According to r2SCAN, Ca$_{3}$Zn (space group Pnma, no. 62) has a Fermi-level density of states of 0.93 per eV per atom.

At the r2SCAN level, AlFe (space group P4/mmm, no. 123) shows a Fermi-level density of states of 0.50 per eV per atom.

According to r2SCAN, AgCuNi$_{2}$Sc$_{4}$ (space group R-3m, no. 166) has a Fermi-level density of states of 0.72 per eV per atom.

According to r2SCAN, Mo$_{4}$W$_{3}$ (space group I4/mmm, no. 139) has a Fermi-level density of states of 0.52 per eV per atom.

According to r2SCAN, Mn$_{2}$TaTi$_{2}$ (space group Cmcm, no. 63) has a Fermi-level density of states of 0.54 per eV per atom.

According to r2SCAN, AgPd$_{4}$Sc (space group C2/m, no. 12) has a Fermi-level density of states of 0.37 per eV per atom.

According to r2SCAN, Nb2VFe3 (space group R-3m) has a Fermi-level density of states of 0.62 per eV per atom.

According to r2SCAN, Co$_{2}$GeZr$_{2}$ (space group C2/c, no. 15) has a Fermi-level density of states of 0.78 per eV per atom.

At the r2SCAN level, Gd$_{3}$Ni$_{2}$Rh$_{2}$Si$_{4}$ (space group Immm, no. 71) shows a Fermi-level density of states of 0.45 per eV per atom.

At the r2SCAN level, FeGa$_{5}$U (space group P4/mmm, no. 123) shows a Fermi-level density of states of 0.46 per eV per atom.

According to r2SCAN, NiPd$_{2}$Pt (space group P4/mmm, no. 123) has a Fermi-level density of states of 1.32 per eV per atom.

At the r2SCAN level, Ru$_{2}$W (space group C2/m, no. 12) shows a Fermi-level density of states of 0.69 per eV per atom.